{"formula": "vitreous ZrSiO4", "case": "one H2O molecule, at one cell's bottleneck, in a ring of 4 Zr, 3 Si and 7 O atoms, centred 2.29 Å from the nearest atom of the undisturbed glass, closest contact H to O 1.90 Å", "xc": "transition-state theory on r2SCAN+rVV10", "remark": "not checked against measurements; a learned potential made the glass; may hold only below about 10^-7 Pa; for the intact gas, which may also react with the glass; uncertain by an order of magnitude or more; a real film may be far more permeable", "log₁₀ gas permeability in mol·m/(m²·s·Pa), that cell, dilute limit, 25 °C": -13.0}